DFT results

With G0W0 with spin-orbit coupling, we obtain for Mg2ZnAs2 (P3m1) a computed band gap of 1.3 eV.
Calculations on CaNiP2O7 (P-1, triclinic) with r²SCAN+U yield a computed band gap of 4.4 eV.
Calculations on TiV(PO4)2 (C2/m, monoclinic) with r²SCAN+U yield a computed band gap of 1.3 eV.
With HSE, we obtain for In2Si2O7 (indium pyrosilicate) (P21/c, monoclinic) a computed band gap of 4.7 eV.